DFT results

* cubic Ga7AlAs8 (F-43m), Ga-site Y, ordered alloy, 24g site, CN = 4 (As), mean bond 2.46 Å: r2SCAN distance between Y and its nearest neighbor As in the 0 charge state 2.71 Å, magnitude of the Y displacement from its lattice site for defect charge 0 0.14 Å